Computed values

optB88-vdW//r2SCAN+rVV10 run on Ru(0001) (clean surface), reaction Si(nBu)(OH)3 → C4H11O3Si* + H* (by C-H scission; Si(nBu)(OH)3 = butyltrihydroxysilane), 1.01 nm² cell (remark: not checked against measurements) finished: ΔE_r for forming the adsorbed products from the non-interacting reactants, with the surface annealed = -1.62 eV